Simulation summary

| Crystal | Symmetry | Functional | Remark | ΔE_f [eV/atom] |
|---|---|---|---|---|
| ordered Cd0.2Hg0.4Zn0.4Se | Imm2 | SCAN+rVV10 | doubtful: it includes the strain energy of another functional's geometry | -0.5 |